Q: What does DFT (r2SCAN) give for Ba2Ag(BO3)2 (C2/m) (at 600 K)?
A: The lattice contribution to the thermal conductivity along a within one grain of size 100 nm is 0.86 W m-1 K-1, the lattice thermal conductivity along the b axis within a single 100 nm grain is 1.9 W m-1 K-1 and the single-grain lattice thermal conductivity κl (c axis, 100 nm grain) is 1.3 W m-1 K-1.

Task: estimate the r²SCAN+U result for BaCo2V2O8 (I41/acd) (T = 300 K).
Answer: lattice contribution to the thermal conductivity along a within one grain of size 100 nm 1.7 W m-1 K-1, lattice thermal conductivity along the b axis within a single 100 nm grain 1.7 W m-1 K-1 and single-grain lattice thermal conductivity κl (c axis, 100 nm grain) 2.8 W m-1 K-1

Task: estimate the DFT (r2SCAN) result for MgBe2P2 (P-3m1) (at 300 K).
Answer: lattice contribution to the thermal conductivity along a within one grain of size 100 nm 11 W m-1 K-1, lattice thermal conductivity along the b axis within a single 100 nm grain 11 W m-1 K-1 and single-grain lattice thermal conductivity κl (c axis, 100 nm grain) 7.8 W m-1 K-1

Q: What does DFT (r2SCAN) give for K3Ho(PO4)2 (P21/m) (T = 600 K)?
A: The lattice contribution to the thermal conductivity along a within one grain of size 100 nm is 0.70 W m-1 K-1, the lattice thermal conductivity along the b axis within a single 100 nm grain is 1.0 W m-1 K-1 and the single-grain lattice thermal conductivity κl (c axis, 100 nm grain) is 0.93 W m-1 K-1.

Task: estimate the r²SCAN+rVV10 result for Mn2TeS6 (C2/m) (T = 600 K).
Answer: lattice contribution to the thermal conductivity along a within one grain of size 100 nm 1.6 W m-1 K-1, lattice thermal conductivity along the b axis within a single 100 nm grain 6.0 W m-1 K-1 and single-grain lattice thermal conductivity κl (c axis, 100 nm grain) 1.7 W m-1 K-1

Q: What does DFT (r2SCAN) give for K3MoO3(PO4) (C2/m) (T = 300 K)?
A: The lattice contribution to the thermal conductivity along a within one grain of size 100 nm is 0.81 W m-1 K-1, the lattice thermal conductivity along the b axis within a single 100 nm grain is 0.71 W m-1 K-1 and the single-grain lattice thermal conductivity κl (c axis, 100 nm grain) is 0.79 W m-1 K-1.

Q: What does DFT (r2SCAN) give for NZP-type CsHf2(PO4)3 (T = 600 K)?
A: The lattice contribution to the thermal conductivity along a within one grain of size 100 nm is 1.1 W m-1 K-1, the lattice thermal conductivity along the b axis within a single 100 nm grain is 1.1 W m-1 K-1 and the single-grain lattice thermal conductivity κl (c axis, 100 nm grain) is 1.2 W m-1 K-1.

Q: What does r²SCAN+U give for MnV2O6 (C2/c) (T = 300 K)?
A: The lattice contribution to the thermal conductivity along a within one grain of size 100 nm is 1.9 W m-1 K-1, the lattice thermal conductivity along the b axis within a single 100 nm grain is 1.9 W m-1 K-1 and the single-grain lattice thermal conductivity κl (c axis, 100 nm grain) is 3.3 W m-1 K-1.

Task: estimate the DFT (r2SCAN) result for K2Zn(SeO3)2 (R-3m) (T = 300 K).
Answer: lattice contribution to the thermal conductivity along a within one grain of size 100 nm 1.9 W m-1 K-1, lattice thermal conductivity along the b axis within a single 100 nm grain 1.9 W m-1 K-1 and single-grain lattice thermal conductivity κl (c axis, 100 nm grain) 0.96 W m-1 K-1

Task: estimate the DFT (r2SCAN) result for Ca5P8 (C2/m) (at 600 K).
Answer: lattice contribution to the thermal conductivity along a within one grain of size 100 nm 1.9 W m-1 K-1, lattice thermal conductivity along the b axis within a single 100 nm grain 1.9 W m-1 K-1 and single-grain lattice thermal conductivity κl (c axis, 100 nm grain) 2.3 W m-1 K-1

Task: estimate the DFT (r2SCAN) result for Sr3VN3 (Cmcm) (at 300 K).
Answer: lattice contribution to the thermal conductivity along a within one grain of size 100 nm 2.1 W m-1 K-1, lattice thermal conductivity along the b axis within a single 100 nm grain 2.3 W m-1 K-1 and single-grain lattice thermal conductivity κl (c axis, 100 nm grain) 2.8 W m-1 K-1

Q: What does r²SCAN+rVV10 give for VSbSe3 (Pnma) (at 300 K)?
A: The lattice contribution to the thermal conductivity along a within one grain of size 100 nm is 0.93 W m-1 K-1, the lattice thermal conductivity along the b axis within a single 100 nm grain is 4.2 W m-1 K-1 and the single-grain lattice thermal conductivity κl (c axis, 100 nm grain) is 0.53 W m-1 K-1.

Q: What does r²SCAN+rVV10 give for BaLaAgS3 (Pnma) (T = 300 K)?
A: The lattice contribution to the thermal conductivity along a within one grain of size 100 nm is 1.0 W m-1 K-1, the lattice thermal conductivity along the b axis within a single 100 nm grain is 2.1 W m-1 K-1 and the single-grain lattice thermal conductivity κl (c axis, 100 nm grain) is 0.83 W m-1 K-1.

Q: What does DFT (r2SCAN) give for Ca2BiNbO6 (Cmc21) (T = 300 K)?
A: The lattice contribution to the thermal conductivity along a within one grain of size 100 nm is 1.1 W m-1 K-1, the lattice thermal conductivity along the b axis within a single 100 nm grain is 0.82 W m-1 K-1 and the single-grain lattice thermal conductivity κl (c axis, 100 nm grain) is 1.4 W m-1 K-1.

Q: What does DFT (r2SCAN) give for Ca2WN3 (P-1) (T = 600 K)?
A: The lattice contribution to the thermal conductivity along a within one grain of size 100 nm is 1.4 W m-1 K-1, the lattice thermal conductivity along the b axis within a single 100 nm grain is 1.7 W m-1 K-1 and the single-grain lattice thermal conductivity κl (c axis, 100 nm grain) is 1.6 W m-1 K-1.

Task: estimate the DFT (r2SCAN) result for MnCr2Se4 (C2/m) (T = 600 K).
Answer: lattice contribution to the thermal conductivity along a within one grain of size 100 nm 1.2 W m-1 K-1, lattice thermal conductivity along the b axis within a single 100 nm grain 2.5 W m-1 K-1 and single-grain lattice thermal conductivity κl (c axis, 100 nm grain) 1.8 W m-1 K-1